DFT results

At the GGA-PBEsol level, Pb₅HgSe₅Te (P3m1, no. 156) shows a density of 6.993 g/cm3, a mean NN distance of 2.919 Å, a unit cell dimension a of 5.162 Å, a cell parameter along the c axis of 18.10 Å and an average nearest-neighbor distance at the 4-coordinate Pb site of 2.981 Å.